We ran r²SCAN on HSE06 geometries on the Nb-Si pair (Nb_Hf–Si_Hf) in monoclinic hafnia (P2₁/c) (charge -1, spin 1, about C1 symmetry, nucleus: Hf with 7 O at 2.05 to 2.27 Å, 3.46 Å from the atom with the most spin) (remark: hardly checked against measurements for such a metal; the isotropic part lacks core polarization) and found that its isotropic ¹⁷⁷Hf hyperfine coupling a is 4.75 MHz and its axial ¹⁷⁷Hf hyperfine coupling b (A∥ = a + 2b) is -0.13 MHz.